Computed values

## YZrZn in Cmcm, no. 63, point defect Hf_Zr, substituted fraction x = 1/12
vdW-DF-cx results
average DOS within approximately ±0.4 eV of the Fermi level: 0.859 states/eV per atom

## ScZr2Fe(001) in Pnma, no. 62, 8.5 Å slab
HSE06 results
workfunction: 3.48 eV